c-BN, Al-for-B substitution, neutral defects at 1e20 cm⁻³ / r²SCAN + T-matrix and Boltzmann transport (remark: this method missed its lab check) / phononic thermal conductivity kph at 200 K: 863 W/m·K / phononic thermal conductivity kph at 400 K: 349 W/m·K / phononic thermal conductivity kph at 600 K: 276 W/m·K
3C-SiC [F-43m], Sc on Si's site, charge -1, no free-carrier scattering, 1e20 defects/cm³ / HSE06 (partly with r²SCAN force constants) + T-matrix and Boltzmann transport (remark: the same calculation in r2SCAN missed its lab check on dopants that give free carriers; the defect's scattering is probably a little low; may not be converged in the phonon mesh; from a small supercell, whose images affect the defect strongly) / phononic thermal conductivity kph at 200 K: 390 W/m·K / phononic thermal conductivity kph at 400 K: 203 W/m·K / phononic thermal conductivity kph at 600 K: 142 W/m·K
Si, substitutional Mn impurity, 1×10^20 uncharged defects per cm³, each with 3 unpaired electrons / HSE06 (partly with r²SCAN force constants) + T-matrix and Boltzmann transport (remark: the same calculation in r2SCAN missed its lab check; leaves out scattering by the defect's spin or reorientation; rough, as its electronic state depends on the k-points) / phononic thermal conductivity kph at 200 K: 57.0 W/m·K / phononic thermal conductivity kph at 400 K: 38.3 W/m·K / phononic thermal conductivity kph at 600 K: 29.5 W/m·K
α-Al2O3, Ag-for-Al substitution, orientationally averaged, 1×10²⁰ cm⁻³ defects in the -2 charge state, Ag displaced from the lattice site on relaxation, without phonon–carrier scattering / HSE06 (partly with r²SCAN force constants) + T-matrix and Boltzmann transport (remark: the same calculation in r2SCAN missed its lab check on dopants that give free carriers; the defect's scattering is probably a little low; may not be converged in the phonon mesh) / phononic thermal conductivity kph at 200 K: 37.6 W/m·K / phononic thermal conductivity kph at 400 K: 19.0 W/m·K / phononic thermal conductivity kph at 600 K: 13.4 W/m·K
ZnInGaO4 [R3m], Sc on Zn's site, ordered model, charge +1, no free-carrier scattering, 1e20 defects/cm³, averaged over directions / HSE06 (partly with r²SCAN force constants) + T-matrix and Boltzmann transport (remark: the same calculation in r2SCAN missed its lab check on dopants that give free carriers; the defect's scattering is probably a little low; the real, disordered material conducts heat much less well) / phononic thermal conductivity kph at 200 K: 41.7 W/m·K / phononic thermal conductivity kph at 400 K: 17.2 W/m·K / phononic thermal conductivity kph at 600 K: 10.8 W/m·K
GaP, Si interstitial defect, net charge +2 per defect, number density 1 x 10^20/cm^3, scattering by free charge carriers excluded / PBEsol (partly with r²SCAN force constants) + T-matrix and Boltzmann transport (remark: the same calculation in r2SCAN missed its lab check on dopants that give free carriers; the defect's scattering is probably a little low; from a small supercell, whose images affect the defect strongly) / phononic thermal conductivity kph at 200 K: 72.7 W/m·K / phononic thermal conductivity kph at 400 K: 37.6 W/m·K / phononic thermal conductivity kph at 600 K: 25.6 W/m·K
AlN, Ni-for-Al substitution, defect conc. 1E20/cm³, zero charge, 3 unpaired e⁻, directional avg. / PBEsol (partly with r²SCAN force constants) + T-matrix and Boltzmann transport (remark: the same calculation in r2SCAN missed its lab check; leaves out scattering by the defect's spin or reorientation) / phononic thermal conductivity kph at 200 K: 251 W/m·K / phononic thermal conductivity kph at 400 K: 124 W/m·K / phononic thermal conductivity kph at 600 K: 84.7 W/m·K
GaAs, Li interstitial defect, net charge +1 per defect, number density 1 x 10^20/cm^3, scattering by free charge carriers excluded / HSE06 (partly with r²SCAN force constants) + T-matrix and Boltzmann transport (remark: the same calculation in r2SCAN missed its lab check on dopants that give free carriers; the defect's scattering is probably a little low) / phononic thermal conductivity kph at 200 K: 59.1 W/m·K / phononic thermal conductivity kph at 400 K: 28.7 W/m·K / phononic thermal conductivity kph at 600 K: 18.7 W/m·K